DFT results

Task: estimate the DFT-PBEsol result for MgZnF4 in I41md (remark: doubtful).
Answer: hole effective mass (harmonic mean over directions) 2.872 m_0

Q: What does DFT-PBE give for neutral H_i in MgZnSe2 in R-3m (28 atoms per supercell, pure elements as reference)?
A: The energy of formation is 1.1 eV.

Q: What does SevenNet-0 (machine-learned potential) give for InBi2GaO6 in R3?
A: The heat of formation is -1.5 eV per atom.

Q: What does DFT-PBEsol give for Hg3Zn3TeSe5 in P31m?
A: The mass density is 6.903 g/cc, the mean nearest-neighbor separation is 2.518 Å, the lattice parameter along the a axis is 7.272 Å, the cell parameter along the c axis is 6.936 Å, the mean separation ⟨d⟩ between selenium and its 4 closest neighbors is 2.564 Å and the mean separation ⟨d⟩ between tellurium and its 4 closest neighbors is 2.690 Å.